{"formula": "Ru4LaSrAs4", "sg": "P4/mmm", "xc": "DFT-r2SCAN", "density [g/cc]": 7.92, "E_hull (compound itself excluded from the hull) [meV per atom]": 12, "cohesive energy of the solid [eV per atom]": 5.05, "Fermi-level density of states [per eV per atom]": 0.56}
{"formula": "Sr2N2H4", "sg": "Imm2", "xc": "DFT-r2SCAN", "density [g/cc]": 2.95, "E_hull (compound itself excluded from the hull) [meV per atom]": 68, "cohesive energy of the solid [eV per atom]": 3.46}